Calculated properties

Calculations on an InGa2P2Sb(010) slab [Imm2] (t_film = 4.1 Å) with PBEsol yield an E_vac − E_VBM of 4.27 eV.
Calculations on a sheet of LiH2N with LDA yield an E_vac − E_VBM of 4.57 eV.
Calculations on a ScBi2S4Cl(010) slab [C2/m] (t_film = 3.9 Å) with vdW-DF-cx yield an E_vac − E_VBM of 6.37 eV.
Calculations on a (11-20) slab of lithium azide (LiN3) [R-3m] (t_film = 4.9 Å) with sX-LDA yield an E_vac − E_VBM of 6.59 eV.
With LDA, we obtain for a Li2TiN2(11-20) slab [P-3m1] (t_film = 6.1 Å) an E_vac − E_VBM of 4.08 eV.
With r2SCAN+D3(BJ), we obtain for a 2D sheet of BiSbTe3 [P21/m] (number of layers: 1) an E_vac − E_VBM of 5.31 eV.
Calculations on the (010) surface of PbCd3Se2Te2 [Amm2] (5.0 Å film) with LDA yield an E_vac − E_VBM of 5.35 eV.
With HSE12s+SOC, we obtain for a RbNaHg2Br6(11-20) slab [R-3] (t_film = 14.2 Å) (remark: doubtful: the cells may differ in a second way, such as a distortion that only some of them made, so their differences needn't come from the stated change) an E_vac − E_VBM of 7.63 eV.
With HSEsol, we obtain for a 2D sheet of HfSn2S3Se3 [R3] (number of layers: 1) (remark: doubtful) an E_vac − E_VBM of 6.64 eV.
Calculations on a (10-10)-oriented slab of AlSiO3 (slab thickness of about 8 Å, indexed in the ordered cell, O atoms nearest the surface replaced with Te) with optB88-vdW yield an E_vac − E_VBM of 3.65 eV.
Calculations on a Sc2Ga3AlN6(010) slab [Cmmm] (t_film = 19.2 Å) with PBEsol yield an E_vac − E_VBM of 3.81 eV.
Calculations on a Cd4HgS4Se(010) slab [Imm2] (t_film = 6.3 Å) with HSE06 yield an E_vac − E_VBM of 6.05 eV.
Calculations on a Rb2KTcO4(100) slab [I-4] (t_film = 6.3 Å) with HSE06 yield an E_vac − E_VBM of 3.46 eV.
Calculations on the (001) surface of Li2TeS3 [P21/c] (3.8 Å film) with HSE06 yield an E_vac − E_VBM of 6.42 eV.
Calculations on a Sr2CN2F2(11-20) slab [P-3m1] (t_film = 4.0 Å) with HSE06 yield an E_vac − E_VBM of 5.27 eV.
With HISS, we obtain for a (11-20) slab of sodium peroxide (NaO) [P63/mmc] (t_film = 7.4 Å) an E_vac − E_VBM of 4.39 eV.
With r2SCAN, we obtain for a Fr2NaInF6(110) slab [Fm-3m] (t_film = 6.4 Å) an E_vac − E_VBM of 7.78 eV.
Calculations on a sheet of In2Ga4Te5Se [Cm] (1 layer) with HISS (remark: doubtful) yield an E_vac − E_VBM of 5.73 eV.
With MS-B86bl, we obtain for a Ga2Al3As3Sb2(100) slab [Imm2] (t_film = 6.2 Å) an E_vac − E_VBM of 4.81 eV.
With r2SCAN, we obtain for a (110)-oriented slab of Ba2CaTeO6 (~12 Å thick) an E_vac − E_VBM of 5.63 eV.
Calculations on a 2D sheet of LiCN4H2O [P-1] (2 ML) with HSE12 yield an E_vac − E_VBM of 6.65 eV.
With PBEsol+D3, we obtain for the (010) surface of Mg2Cd2ZnS5 [Cm] (6.0 Å film) an E_vac − E_VBM of 5.85 eV.
Calculations on C on the P site (C_P) in a sheet of CaPS3 (sublattice concentration 1/6) with r2SCAN (remark: doubtful: the cell's symmetry or starting geometry may have kept it from a lower structure) yield an E_vac − E_VBM of 7.04 eV.
Calculations on a 2D sheet of HfSHBr [R3m] (number of layers: 1) with MS1 (remark: doubtful) yield an E_vac − E_VBM of 6.86 eV.